Calculated properties

V2ThK2O8 (R-3m, rhombohedral)
functional: DFT (r2SCAN)
formation energy per atom: -2.90 eV/atom

TlThI (P4/nmm)
functional: r2SCAN+rVV10
formation energy per atom: -0.54 eV/atom

Zr3PdS6 (P31m, trigonal)
functional: hybrid DFT (HSE06)
calculated Eg: 1.23 eV

SnMgLi2Te4 (I-4, tetragonal)
functional: G₀W₀@r2SCAN (with r2SCAN's spin-orbit coupling added)
calculated lowest direct G₀W₀ quasiparticle gap including SOC: 2.49 eV
calculated offset of the smallest direct gap above the band gap in G0W0 with SOC: 0.18 eV